DFT results

formula  space group  system  theory  ΔE_sub [eV]
V5S8 (pentavanadium octasulfide)  C2/m, no. 12  Bi on the vanadium site (site 1 of 3), 1 in 10  r2SCAN  2.2